Measurements on undoped La2Sn2O7 (pyrochlore, Fd-3m) find a band gap of 4.5 eV. We ran DFT-PBEsol on Ca substituting for La in La2Sn2O7 [Fd-3m] (1 in 8) (remark: doubtful: the moment doesn't fit the electron count, so bands are partly filled on this k-mesh) and found that its computed largest gap near EF is 2.878 eV and its computed E_gap (HOMO-LUMO) is 0.000 eV.

We ran vdW-DF3-opt1 on the point defect Cl_S (site 1 of 2) in SnPtS2Te2 [P3m1] (substituted fraction x = 1/8) (remark: doubtful: it includes the strain energy of another functional's geometry) and found that its substitutional energy is -0.58 eV.